Simulation summary

triclinic ordered Al0.5In0.5P3O9 (P1, triclinic); PBE+D3 (remark: doubtful: it includes the strain energy of another functional's geometry); enthalpy of mixing ΔH_mix from the Cc end members InP3O9 and AlP3O9: 0.401 meV per atom